orthorhombic La2 N4 W1 (Fddd), (010) slab, 5.3 Å film by r2SCAN+SOC (remark: doubtful: it includes the strain energy of another functional's geometry) → specific surface energy 1.2 J/m²